First-principles data

At the r2SCAN level, MgNb5Ru6 (Immm) shows an interband contribution to ε_2 at 0.5 eV of 88, an interband contribution to ε_2 at 0.75 eV of 76, an interband contribution to ε_2 at 1 eV of 42, an interband contribution to ε_2 at 1.25 eV of 31, an interband contribution to ε_2 at 1.5 eV of 31 and an interband contribution to ε_2 at 2 eV of 34.
At the r2SCAN level, HfRh4Zn3 (R-3m) shows an intraband plasma frequency of 4.74 eV, a root-mean-square Fermi velocity of 5.49 ×10⁵ m/s, an interconnect figure of merit ρλ of 12.4 ×10⁻¹⁶ Ω m², a lowest plasma frequency ω_p of 4.31 eV, a highest plasma frequency ω_p in any direction of 4.95 eV and a product of resistivity and electron mean free path along the most favourable axis of 11.6 ×10⁻¹⁶ Ω m².
According to r2SCAN, Ge3Ni2Sr3 (Cmcm) has a reflectance trough wavelength of 700 nm and a minimum reflectance of the dip of 44 %.
At the r2SCAN level, GaLaMgY (F-43m) shows a Ga 4s electron count per atom (filled states) of 1.2, a centre of gravity of the occupied Ga 4s states with respect to the Fermi energy of -6.00 eV, a Ga 4p electron count per atom (filled states) of 2.5 and a centre of gravity of the occupied Ga 4p states with respect to the Fermi energy of -1.58 eV.
At the r2SCAN level, La4AuGaO (Cmcm) shows a D(E_F) with spin-orbit interaction of 0.28 per eV per atom.
According to r2SCAN shifted to the HSE06 gap, Mg2Na3O6Ta (C2/m) has a RI (λ = 589 nm, ⊥ ab plane) of 1.78, a refractive index along the b axis at 589 nm of 1.83 and a RI at 589 nm (along a) of 1.83.
According to r2SCAN, NiAs-type CrTe (P63/mmc) has a D(E_F) with spin-orbit interaction of 0.38 per eV per atom.
According to r2SCAN, CuGeNi4 (C2/m) has a real part ε_1 of the complex permittivity for 633 nm light of -7.4 and an ε_2 at 633 nm of 16.